1. Se3 W1 [P4/ncc]: rev-vdW-DF2 (remark: doubtful) energy relative to the P-421m phase -92.67 meV/atom